First-principles data

LDA run on scandium tin nitride Sc6Sn2N [Fm-3m, #225] finished: volume = 18.8 Å³/atom
r²SCAN+SOC run on PdSbAs [Pmn2_1, #31], +0.8% equibiaxial strain in (001) finished: volume = 21.6 Å³/atom